We ran DFT-PBEsol on tetragonal RuSc4Mg3 in P4/mmm and found that its bulk modulus is 61 GPa.

When orthorhombic AgCu3RbFr3 in Fmmm is calculated with DFT-PBEsol, the bulk modulus is 11 GPa.

We ran DFT (LDA) on tetragonal Ga2SrS4 in I422 and found that its bulk modulus is 48 GPa.

When hexagonal Al2AuAgO4 in P-6m2 is calculated with SevenNet-l3i5 (machine-learned potential), the bulk modulus is 160 GPa.

We ran MACE-MPA-0 (machine-learned potential) on VMo2CrN4 in P-6m2 and found that its bulk modulus is 382 GPa.

We ran DFT-PBEsol on cubic NiCdRb2F6 in Fm-3m (remark: not the ground state) and found that its bulk modulus is 73 GPa.

We ran PET-OMAD-S (machine-learned potential) on Au8Ga2Sb in C2/m and found that its bulk modulus is 117 GPa.

We ran DFT-PBEsol on rhombohedral GaHgSbTe in R3m and found that its bulk modulus is 46 GPa.

We ran DFT-PBEsol on tetragonal MnTiTe8 in P422 and found that its bulk modulus is 33 GPa.

When orthorhombic Zn2HgS3 in Pmm2 is calculated with Stillinger-Weber (force field), the bulk modulus is 79 GPa.

When Al5InSb6 in P31m is calculated with DFT-PBEsol, the bulk modulus is 52 GPa.

When cubic Al2Ir6B in Fm-3m is calculated with PET-OMAD-S (machine-learned potential), the bulk modulus is 275 GPa.

When orthorhombic GaAlZn2Au4La2 in C222 is calculated with MACE-MPA-0 (machine-learned potential), the bulk modulus is 80 GPa.

When monoclinic HgCdZn3SeTe4 in Pm is calculated with PET-OMat-S (machine-learned potential), the bulk modulus is 40 GPa.

We ran DFT-PBEsol on Sc3VO6 in R-3 and found that its bulk modulus is 188 GPa.

We ran PET-OMat-S (machine-learned potential) on tetragonal Sn2Al2Ba in I4/mmm and found that its bulk modulus is 37 GPa.

When rhombohedral InGeTe3 in R-3 is calculated with rVV10, the bulk modulus is 27 GPa.

We ran DFT-HSE06 on LiCdInTe3 in P1 and found that its bulk modulus is 29 GPa.

We ran DFT-PBEsol on hexagonal MnYC2 in P63/mmc and found that its bulk modulus is 163 GPa.

When hexagonal AlTi6As2 in P-62m is calculated with DFT-PBEsol, the bulk modulus is 138 GPa.

When monoclinic WTa3As4 in Cc is calculated with SevenNet-l3i5 (machine-learned potential) (remark: doubtful: it relaxed to a cell whose proportions differ from the given one's by over 8%), the bulk modulus is 151 GPa.

We ran MEAM (force field) on hexagonal Mg4Ca3 in P63/m and found that its bulk modulus is 30 GPa.

We ran SevenNet-0 (machine-learned potential) on monoclinic VAlO3 in C2/m and found that its bulk modulus is 163 GPa.

We ran PET-OMat-S (machine-learned potential) on Cs3RbKNaAs2 in P3m1 and found that its bulk modulus is 10 GPa.

We ran DFT-PBEsol on tetragonal Na5AsO4Te in P4/nmm and found that its bulk modulus is 32 GPa.

When Ba4Zn2BiSb3 in Cm is calculated with PET-OMat-S (machine-learned potential), the bulk modulus is 28 GPa.

When trigonal MoWCr2N4 in P3m1 is calculated with DFT-PBEsol, the bulk modulus is 375 GPa.

We ran DFT-HSE06 on trigonal Mo2WCr3C6 in P3m1 and found that its bulk modulus is 392 GPa.

We ran DFT-PBEsol on rhombohedral Zn2IrSr in R-3m and found that its bulk modulus is 73 GPa.

When tetragonal WFr2OCl5 in I4mm is calculated with DFT-PBEsol, the bulk modulus is 11 GPa.

When rhombohedral NbS2H in R3m is calculated with DFT (LDA), the bulk modulus is 65 GPa.

When orthorhombic Sr3SiS in Imma is calculated with DFT-r2SCAN, the bulk modulus is 34 GPa.